DFT results

## Al2In3N3P2 (010) surface (Cm), 5.4 Å thick film
optB88-vdW results
electron affinity (EA): 4.5 eV

## CrMn2Ni (Fm-3m), Sn substituting for Cr, 1 in 8
PBEsol results
remark: doubtful
electronic DOS in a window of about ±0.4 eV centered on the Fermi energy: 1.103 states/eV per atom
spin polarization ratio near the Fermi energy: -36.15 %
net spin magnetisation per cell: 34.74 μ_B
largest atomic spin magnetic moment: 2.483 μ_B

## Cs2Y2S3Te (P3m1), (11-20) surface, 6.2 Å film
HISS+SOC results
ionization potential: 4.2 eV

## Ag2BaSiSTe3 (Cm)
optB88-vdW results
computed maximum gap around the Fermi energy: 0.603 eV
computed E_gap (HOMO-LUMO): 0.603 eV

## HgMgI2 (P6_3/mmc), Cl at the I position (Cl_I), 25% Cl doping
HSE06 results
computed maximum gap around the Fermi energy: 3.363 eV
computed E_gap (HOMO-LUMO): 3.363 eV

## FeSeO3F (P2_1/c), neutral missing Se atom (v_Se), 48-atom host supercell
r2SCAN results
remark: not the ground state
computed maximum gap around the Fermi energy: 0.674 eV
computed E_gap (HOMO-LUMO): 0.489 eV

## La2Ni4Sb2CN (C2/m)
MACE-MPA-0 (machine-learned potential) results
G_VRH: 39.74 GPa
modulus of elasticity (Hill average): 104.7 GPa
highest Gamma-point phonon wavenumber of the calculated cell: 701.7 cm⁻¹
energy relative to the composition-weighted average of LaNi2SbN and LaNi2SbC in their Cmcm forms: -5.930 meV/atom
νH: 0.318
polycrystalline longitudinal sound velocity: 4.371 km/s

## Au2AgPd5 (Cmmm)
r2SCAN results
bulk modulus B: 165 GPa

## CdSnWO6 (P42nm), neutral O vacancy (3-fold site), 36-atom cell
optPBE-vdW results
computed maximum gap around the Fermi energy: 1.133 eV
computed E_gap (HOMO-LUMO): 1.133 eV

## ReMoTaSe6 (Cm)
HSE12 results
computed direct band gap: 1.603 eV

## GaAuCa2 (010) surface (Amm2), 8.2 Å thick film
r2SCAN+SOC results
electronic DOS in a window of about ±0.2 eV centered on the Fermi energy: 0.767 states/eV per atom

## MgPt5P (P4/mmm), As substituting for P, 1 in 4
r2SCAN results
lattice constant a: 3.922 Å
c: 6.992 Å
⟨dNN⟩ (dopant site, 8-fold coordination): 2.491 Å
relative change in mean atomic volume: 1.112 %